Simulation summary

MFM capacitor at V = 0 (film: Pca21 Hf₀.₅Zr₀.₅O₂ (111), both electrodes: Ru (0001)), 6 cation planes thick, ordered alloy, hcp Ru strained to fit the film, abrupt single-domain model, polarization counted from cubic fluorite, with 1/2 O removed for each outermost cation at its top interface, polarized toward the top interface by r2SCAN+rVV10 (remark: not checked against measurements) => out-of-plane electric field in the film (negative when opposite to the polarization) -1.1 MV/cm
SrRuO₃/t-BaTiO₃ (P4mm)/SrRuO₃ (001) junction with RuO₂-terminated electrodes at zero bias (short circuit), 17 cation planes thick, ending in BaO, cubic perovskite SrRuO3 strained to fit the film, abrupt single-domain model, with Sr in place of all the outermost cations at its top interface, polarized toward the top interface by RPBE on r2SCAN+rVV10 geometries (remark: not checked against measurements; sensitive to spin; a band edge may be pinned at the Fermi level) => out-of-plane electric field in the film (negative when opposite to the polarization) -2.1 MV/cm
orthorhombic (Pca2_1) HfO₂(111) ferroelectric capacitor with Mo-terminated MoN(0001) electrodes at zero bias, monodomain ferroelectric 6 cation layers thick, NiAs-phase MoN strained to be commensurate with it, sharp interfaces, zero of polarization at cubic fluorite by r2SCAN+rVV10 (remark: not checked against measurements; the electrode is strained by up to 5.9%) => out-of-plane electric field in the film (negative when opposite to the polarization) -0.6 MV/cm
MFM capacitor at V = 0 (film: Pca21 Hf₀.₅Zr₀.₅O₂ (001), both electrodes: Cu (111)), monodomain ordered-alloy ferroelectric 8 cation layers thick, fcc Cu constrained to its in-plane lattice, abrupt interfaces, polarization with respect to Fm-3m fluorite by PBEsol on r2SCAN+rVV10 geometries (remark: not checked against measurements) => out-of-plane electric field in the film (negative when opposite to the polarization) 2.4 MV/cm